First-principles data

At the r2SCAN+rVV10 level, tetragonal (P42/nmc) Hf₀.₅Zr₀.₅O₂:Nb,N with Nb at a cation-site fraction of 12.5% and N at an anion-site fraction of 6.25% (relaxed lattice parameters and positions (zero stress), one Hf₁₄Zr₁₄Nb₄O₆₀N₄ SQS, no configurational averaging) (remark: this method missed its lab check) shows an energy relative to the polar Pca21 phase of 43.8 meV per formula unit. According to DFT (r2SCAN), antipolar orthorhombic (Pbca) HfO2 with Y on 6.25% of the cation sites and compensating vacancies on 1.56% of the O sites, with the dopants filling adjacent cation planes in turn, normal to the polar phase's b axis (Hf₃₀Y₂O₆₃ periodic cell, no epitaxial constraint, relaxed lattice) (remark: not checked against measurements) has an energy relative to the polar Pca21 phase of -13.4 meV per formula unit. According to DFT (PBEsol), t-phase HfO₂ (P42/nmc) with 12.5 cation % Al filled layer by layer into adjacent cation planes stacked along [010] of the polar phase and compensating vacancies at 3.12% of the O positions (Hf₂₈Al₄O₆₂ periodic cell, no epitaxial constraint, relaxed lattice) (remark: the same calculation in r2SCAN+rVV10 missed its lab check) has an energy relative to the polar Pca21 phase of -5.7 meV per formula unit. According to DFT (r2SCAN), antipolar Pbca HfO₂ co-doped with 3.12% Y and 3.12% Sc on the cation sublattice and charge-compensated by 1.56% vacancies on the O sublattice (relaxed lattice parameters and positions (zero stress), one Hf₃₀YScO₆₃ SQS, no configurational averaging) (remark: not checked against measurements) has an energy relative to the polar Pca21 phase of -11.6 meV per formula unit.